Compound; Case; Theory; Remark; Result
gas-phase reaction AlMeCl2 + NH3 → AlCl2(NH2) + CH4; -; r²SCAN-D4//PBE0-D3(BJ); "not checked against measurements; the barrier from the reactants' complex may be much higher"; activation enthalpy at 298 K (one step, from separated reactants) -6.4 kJ/mol
gas-phase reaction SbH2Ph → SbH + C6H6; -; PBE0-D3(BJ); "not checked against measurements; the products need a change of spin"; "activation enthalpy at 298 K (one step) 136.9 kJ/mol; activation entropy at 298 K and 1 bar (one step) -14 J/(mol K)"
gas-phase reaction MoCl5 + SiH(OSiH3)3 → MoHCl4 + SiCl(OSiH3)3; "second reactant: a molecular model of a hydride; surface modeled: silica"; PW6B95-D3(BJ)//ωB97X-D3(BJ); not checked against measurements; activation enthalpy at 298 K (from separated reactants, doublet path) 18.2 kJ/mol
silyl-transfer reaction NbI5 + SiH4 → Nb(SiH3)I4 + HI in the gas phase; -; PBE0-D3(BJ)//ωB97X-D3(BJ); "not checked against measurements; the saddle lies below the separated products"; activation enthalpy at 298 K (from separated reactants, singlet path) 73.7 kJ/mol
gas-phase reaction Si2H6 → SiH3SiH + H2; -; rev-vdW-DF2//PBE0-D3(BJ); "the same calculation in ωB97M-V missed its lab check on main-group barriers; the saddle lies below the separated products"; activation enthalpy at 298 K (one step) 189.0 kJ/mol
the gas-phase reaction Ti(NHtBu)4 → Ti(NH2)(NHtBu)3 + Me2C=CH2; -; PBE0-D3(BJ); not checked against measurements; "activation enthalpy at 298 K (one step) 257.3 kJ/mol; activation entropy at 298 K and 1 bar (one step) -3 J/(mol K)"
gas-phase reaction Nb(NEt2)5 → Nb(NHEt)(NEt2)4 + C2H4; -; ωB97M-V//PBE0-D3(BJ); not checked against measurements; "activation enthalpy at 298 K (one step) 270.3 kJ/mol; Gibbs energy of activation at 298 K and 1 bar (one step) 269 kJ/mol; Gibbs energy of activation at 500 K and 1 bar (one step) 268 kJ/mol; Gibbs energy of activation at 700 K and 1 bar (one step) 267 kJ/mol"
oxidative addition Pt(PF3)3(g) + Si2H6(g) → Pt(SiH3)2(PF3)3(g); -; PBE0-D3(BJ)//ωB97X-D3(BJ); the same calculation in ωB97M-V missed its lab check on activation energies; activation enthalpy at 298 K (from separated reactants, singlet path) 7.4 kJ/mol
the gas-phase reaction Ru(EtCp)2 + SiH(NH2)3 → RuH(EtCp) + Si(NH2)3(cyclo[C(CH2CH3)CHCHCHCH]); "second reactant: a molecular model of a hydride on nitride; surface modeled: silicon nitride"; PW6B95-D3(BJ)//ωB97X-D3(BJ); "not checked against measurements; the saddle lies below the separated products; another of the model's groups binds in the highest saddle, which may lie too low"; activation enthalpy at 298 K (from separated reactants, singlet path) 209.9 kJ/mol
gas-phase reaction NiBr2 + SiH4 → NiHBr + SiH3Br; -; CCSD(T)//PBE0-D3(BJ); "not checked against measurements; the saddle lies below the separated products; the program warned about an electronic state; a large T1 diagnostic; oxidative addition wasn't searched"; activation enthalpy at 298 K (one step, from separated reactants) 58.7 kJ/mol
gas-phase reaction Al(CH3CH(CH2)CH3)2Cp → AlH(CH3CH(CH2)CH3)Cp + CH3C(CH2)CH3; -; ωB97M-V//PBE0-D3(BJ); this method missed its lab check on main-group barriers; activation enthalpy at 298 K (one step) 137.5 kJ/mol
gas-phase reaction Al(NEtMe)3 + H2S → Al(NEtMe)2(SH) + HNEtMe; -; PBE0-D3(BJ); "not checked against measurements; the reactants first form a complex; the barrier from the reactants' complex may be much higher"; "activation enthalpy at 298 K (one step, from separated reactants) -27.2 kJ/mol; activation entropy at 298 K and 1 bar (one step, from separated reactants) -157 J/(mol K)"
gas-phase formation of TiBr3I and HBr from TiBr4 and HI by protonolysis; -; r²SCAN-D4//ωB97X-D3(BJ); the same calculation in ωB97M-V missed its lab check on activation energies; activation enthalpy at 298 K (from separated reactants, singlet path) 50.2 kJ/mol
gas-phase reaction SbH2(NMe2) → SbH + HNMe2; -; CCSD(T)//PBE0-D3(BJ); "not checked against measurements; the products need a change of spin"; activation enthalpy at 298 K (one step) 159.8 kJ/mol
the gas-phase silylation WF6 + SiHCl3 → W(SiCl3)F5 + HF; -; PW6B95-D3(BJ)//ωB97X-D3(BJ); not checked against measurements; activation enthalpy at 298 K (from separated reactants, singlet path) 222.5 kJ/mol
gas-phase formation of GeH3OCHO and H2 from GeH4 and HCOOH by protonolysis; -; PBE0-D3(BJ)//ωB97X-D3(BJ); the same calculation in ωB97M-V missed its lab check on activation energies; activation enthalpy at 298 K (from separated reactants, singlet path) 141.0 kJ/mol
gas-phase abstraction Pt(MeCp)(CH3)3 + NH2 → Pt(cyclo[C(CH2)CHCHCHCH])(CH3)3 + NH3; -; PW6B95-D3(BJ)//ωB97X-D3(BJ); the same calculation in ωB97M-V missed its lab check on activation energies; activation enthalpy at 298 K (from separated reactants, doublet path) 16.8 kJ/mol
gas-phase reaction V(NMe2)4 + HF → VF(NMe2)3 + HNMe2; -; ωB97M-V//PBE0-D3(BJ); "not checked against measurements; the reactants first form a complex; the barrier from the reactants' complex may be much higher"; "activation enthalpy at 298 K (one step, from separated reactants) -34.1 kJ/mol; Gibbs energy of activation at 298 K and 1 bar (one step, from separated reactants) 11 kJ/mol; Gibbs energy of activation at 500 K and 1 bar (one step, from separated reactants) 41 kJ/mol; Gibbs energy of activation at 700 K and 1 bar (one step, from separated reactants) 71 kJ/mol"
the gas-phase reaction GaH2(NEtMe) → GaH3 + MeN=CHMe; -; ωB97M-V//PBE0-D3(BJ); not checked against measurements; "activation enthalpy at 298 K (one step) 144.1 kJ/mol; Gibbs energy of activation at 298 K and 1 bar (one step) 147 kJ/mol; Gibbs energy of activation at 500 K and 1 bar (one step) 149 kJ/mol; Gibbs energy of activation at 700 K and 1 bar (one step) 150 kJ/mol"
gas-phase reaction MoOCl4 + SiH3OH → MoO(OSiH3)Cl3 + HCl; "second reactant: a molecular model of a lone silanol, in its smallest model; surface modeled: silica"; r²SCAN-D4//ωB97X-D3(BJ); not checked against measurements; activation enthalpy at 298 K (from separated reactants, singlet path) 4.1 kJ/mol
the gas-phase ligand exchange Pt(acac)2 + AlH3 → PtH(acac) + AlH2(acac); acac: acetylacetonate; r²SCAN-D4//ωB97X-D3(BJ); "not checked against measurements; a far lower saddle may exist"; activation enthalpy at 298 K (from separated reactants, singlet path) -27.6 kJ/mol
gas-phase reaction Si(CH3)3(OCH3) + SiH(OSiH3)3 → Si(CH3)3(Si(OSiH3)3) + CH3OH; "second reactant: a molecular model of a hydride; surface modeled: silica"; r²SCAN-D4//ωB97X-D3(BJ); not checked against measurements; activation enthalpy at 298 K (from separated reactants, singlet path) 261.4 kJ/mol
the gas-phase ligand exchange MoO2Cl2 + AlH(CH3)2 → MoH(O)2Cl + Al(CH3)2Cl; -; CCSD(T)//ωB97X-D3(BJ); "not checked against measurements; the saddle lies below the separated products; its basis overbinds saddles with such heavy atoms, so the barrier is probably too low"; activation enthalpy at 298 K (from separated reactants, singlet path) -78.8 kJ/mol
the gas-phase reaction LaMe3 + NH3 → LaMe2(NH2) + CH4; -; r²SCAN-D4//PBE0-D3(BJ); "not checked against measurements; the reactants first form a complex; the barrier from the reactants' complex may be much higher"; activation enthalpy at 298 K (one step, from separated reactants) -50.9 kJ/mol
the gas-phase reaction CoCp(CO)2 + SiCl(OSiH3)3 → CoCl(CO)2 + Si(OSiH3)3(cyclo[CHCHCHCHCH]); "second reactant: a molecular model of a chloride; surface modeled: silica"; PBE0-D3(BJ)//ωB97X-D3(BJ); not checked against measurements; activation enthalpy at 298 K (from separated reactants, triplet path) 133.7 kJ/mol
gas-phase formation of MoO2(C2H5)Br and Zn(C2H5)Br from MoO2Br2 and Zn(C2H5)2 via ligand exchange; -; PBE0-D3(BJ)//ωB97X-D3(BJ); not checked against measurements; activation enthalpy at 298 K (from separated reactants, singlet path) 0.4 kJ/mol
gas-phase reaction MoHF5 → MoF4 + HF; -; CCSD(T)//PBE0-D3(BJ); "not checked against measurements; the products need a change of spin"; activation enthalpy at 298 K (one step) 63.7 kJ/mol
gas-phase reaction SiMe3(OMe) + H2O → SiMe3(OH) + MeOH; -; ωB97M-V//PBE0-D3(BJ); "not checked against measurements; the barrier from the reactants' complex may be much higher"; "activation enthalpy at 298 K (one step, from separated reactants) 120.3 kJ/mol; Gibbs energy of activation at 298 K and 1 bar (one step, from separated reactants) 168 kJ/mol; Gibbs energy of activation at 500 K and 1 bar (one step, from separated reactants) 201 kJ/mol; Gibbs energy of activation at 700 K and 1 bar (one step, from separated reactants) 234 kJ/mol"
the gas-phase reaction C6H5NH2 + cyclo[CH2SiH2CH2SiH2] → C6H5NHSiH2CH2SiH2CH3; "second reactant: a molecular model of a carbosilane ring of two Si; surface modeled: a low-k organosilicate"; r²SCAN-D4//ωB97X-D3(BJ); not checked against measurements; activation enthalpy at 298 K (from separated reactants, singlet path) 134.6 kJ/mol
gas-phase reaction Ru(EtCp)Me(CO)2 + NH3 → Ru(EtCp)(NH2)(CO)2 + CH4; -; ωB97M-V//PBE0-D3(BJ); "not checked against measurements; the barrier from the reactants' complex may be much higher"; "activation enthalpy at 298 K (one step, from separated reactants) 243.8 kJ/mol; Gibbs energy of activation at 298 K and 1 bar (one step, from separated reactants) 286 kJ/mol; Gibbs energy of activation at 500 K and 1 bar (one step, from separated reactants) 316 kJ/mol; Gibbs energy of activation at 700 K and 1 bar (one step, from separated reactants) 345 kJ/mol"
the gas-phase reaction Li(OiPr) → Li(OH) + propene; -; CCSD(T)//PBE0-D3(BJ); not checked against measurements; activation enthalpy at 298 K (one step) 243.5 kJ/mol
abstraction reaction RhCl(PF3)2 + CH3 → Rh(PF3)2 + CH3Cl in the gas phase; -; PW6B95-D3(BJ)//ωB97X-D3(BJ); the same calculation in ωB97M-V missed its lab check on activation energies; activation enthalpy at 298 K (from separated reactants, doublet path) 13.5 kJ/mol